First-principles data

crystal & space group & case & theory & remark & result \\
\hline
dinickel silicide & Pnma, #62 & Co$_2$Si-type, b < a < c, (010)[100] shear, all other stress components relaxed & DFT-PBEsol & the same calculation in r2SCAN missed its lab check & theoretical shear strength at the first true-stress peak 6.45 GPa \\
copper on the gallium site with added hydrogen near the interface of a-HfO$_2$ on a-InGaZnO$_4$ & - & distance from interface 1 into the amorphous InGaZnO$_4$: 3.1 Å & DFT-r2SCAN & one site in one model; not checked against measurements & reaction energy for defect passivation using H$_2$ molecules as source or sink of atoms, Fermi level at the middle of the amorphous InGaZnO$_4$ band gap (exothermic negative) -2.03 eV \\
amorphous ternary oxide containing gallium and zinc in a mole ratio of 1 to 1 & - & O atom (neighbours Zn at 1.93 Å (which has 4 O), Ga at 1.94 Å (4 O), Ga at 1.96 Å (5 O); 3.5 Å from the defect) at interstitial H (charge -1; as H on metal; nearest metals Ga at 1.5 Å, Zn at 2.1 Å, Ga at 2.7 Å, Zn at 2.9 Å and Ga at 3.1 Å) & DFT-r2SCAN & such values missed their lab check; a learned potential made the glass; usually not the lowest form at this charge & oxygen-17 quadrupolar coupling C_Q -3.98 MHz; asymmetry parameter η of the electric field gradient tensor 0.69 \\
diamond (carbon) & - & N–vacancy complex (NC–VC), charge 0, spin 1/2, about Cs symmetry, nucleus: C with 4 C at 1.53 to 1.55 Å, 4.41 Å from the atom with the most spin & DFT-HSE06 & may be spin-contaminated & ¹³C hyperfine tensor eigenvalue with the smallest absolute value -22.4 MHz; A(¹³C) principal value (second largest in magnitude) -22.7 MHz; largest-magnitude principal value of the ¹³C hyperfine tensor -34.8 MHz; core contribution to A$_{iso}$(¹³C) 4.16 MHz \\
amorphous ternary oxide containing indium and gallium in a mole ratio of 2 to 1 & - & In atom (bonded to 6 O at 2.12 to 2.32 Å), non-defective cell, melt-quench realization 7 & LAK on r2SCAN geometries & such values missed their lab check, which had only other elements; a learned potential made the glass; the sign means little, as η is near 1 & ¹¹⁵In NQCC (C_Q) -187 MHz \\
N-on-O substitution close to the Al$_2$O$_3$/Al$_{0.25}$Ga$_{0.75}$N(0001) heterointerface & - & 4.7 Å into the amorphous Al2O3 from interface 1, the Ga face, (0001), of Al0.25Ga0.75N against Al2O3, at a site bonded to 3 Al, Fermi level at the VBM of Al0.25Ga0.75N, against N2 molecules and O2 molecules & HISS & one site in one model; not checked against measurements & formation energy (q = 0) 5.31 eV; formation energy (q = -1) 7.24 eV \\
epitaxial Al$_{0.25}$Ga$_{0.75}$N on GaN(0001) with no misfit strain relaxation & - & Ga atom (bonded to 3 N at 1.86 to 1.87 Å; 2.4 Å from the defect's centre; 6.0 Å into the GaN from the interface at the Ga face (0001) of GaN) at an N vacancy (charge +3; 6.2 Å into the GaN from the interface at the N face (000-1) of GaN) in a stack & r2SCAN ΔSCF on HSE06 geometries & atoms' shifts narrowly missed their lab check; one small model of the interface; the alloy is an ordered stand-in; a final state kept from drawing electrons into an empty level & Ga 2p CLS vs. the same atom with the defect absent 1.80 eV \\
gas-phase abstraction Cu(CH3COCHCOCH3)2 + NH$_2$ → Cu(CH$_3$C(O)CHC(CH$_2$)O)(CH3COCHCOCH3) + NH$_3$ & - & acac: acetylacetonate & transition-state theory with Eckart tunneling on r2SCAN-D4//ωB97X-D3(BJ) & not checked against measurements & base-10 logarithm of the limiting high-pressure rate constant k$_∞$ in cm³ molecule⁻¹ s⁻¹ at 100 °C -13.4; base-10 logarithm of the limiting high-pressure rate constant k$_∞$ in cm³ molecule⁻¹ s⁻¹ at 200 °C -13.3; base-10 logarithm of the limiting high-pressure rate constant k$_∞$ in cm³ molecule⁻¹ s⁻¹ at 300 °C -13.2; base-10 logarithm of the limiting high-pressure rate constant k$_∞$ in cm³ molecule⁻¹ s⁻¹ at 400 °C -13.1 \\
(0001) face of β-Si$_3$N$_4$ bearing 6.0 NH$_2$ and 6.0 NH per 100 Å² & - & reaction N-H* + SiH3Cl → N-SiH3* + HCl (first ligand exchange), A$_{cell}$ = 1.50 nm² & transition-state theory on r2SCAN+rVV10 & this method missed its lab check on barriers; the products lie above the transition state & log10 of k in s⁻¹ for the step from an intermediate over the barrier at 300 °C 8.6; log10 of k in s⁻¹ for the step from an intermediate over the barrier at 400 °C 9.2 \\
Si$_2$Cl$_6$(ads) → SiCl$_2$SiCl$_3$(ads) + Cl(ads) on NbSi$_2$(10-12) (Si termination, I precoverage 5.2 nm⁻²) & - & slab cell with a surface area of 1.53 nm² & rev-vdW-DF2 & DFT didn't follow the whole path & transition-state Si–Cl bond length for the bond being broken 2.17 Å; transition-state imaginary-mode wavenumber with immobile slab atoms, sign dropped 26 cm^-1; q$_{ads}$(TS), net Bader charge -0.49 e; ZPE correction to the forward barrier -0.02 eV \\
the reaction Ru(CH2CHCHCH2)(PhEt)* → Ru(CH2CHCHCH)(PhEt)* + H* on Ru(10-11) & - & PhEt: ethylbenzene & harmonic transition-state theory on RPBE//rev-vdW-DF2 & - & base-10 logarithm of the per-site reverse rate constant in s⁻¹ at 300 °C and unit coverages 9.6 \\
cubic boron monoarsenide & F-43m, #216 & substitutional Sc on the B site (ScB) & DFT-HSE06 & - & highest stable charge q 1 e; lowest stable charge state 0.00 e \\